First-principles data

At the PBEsol ΔSCF on r²SCAN+rVV10 geometries level, a surface Si atom (bonded to 3 Si, and to C of the adsorbate; 0.5 Å below the adsorbate-free surface's top heavy atom) beside reacted W(CO)6 (split into C5O5W (on Si) and CO (on Si)) on bare Si(100) p(2×2) surface with tilted dimers (surface concentration Γ = 0.85 nm⁻²) (remark: its lab check passed, but had no case like this; other products may be lower) shows a core-level Si 2p3/2 binding energy (from the vacuum level of the adsorbate-free surface, calibrated to one measured line) of 105.27 eV and a core-level Si 2p3/2 binding-energy shift (relative to the substrate's own line) of 0.93 eV. At the PBEsol ΔSCF on r²SCAN+rVV10 geometries level, a surface Si atom (bonded to 4 O; 2.2 Å below the adsorbate-free surface's top heavy atom) beside reacted ClF3 (split into ClF (with no bond to the surface), CH3F (with CH3 from the slab, with no bond to the surface) and F (on Si)) on amorphous SiO2 with 4.1 Si-CH3 groups/nm² (surface concentration Γ = 0.69 nm⁻²) (remark: its lab check passed, but had no case like this; one small patch, and a learned potential made the glass; other products may be lower) shows a core-level Si 2p3/2 binding energy (from the vacuum level of the adsorbate-free surface, calibrated to one measured line) of 107.85 eV and a core-level Si 2p3/2 binding-energy shift (relative to the substrate's own line) of 0.02 eV.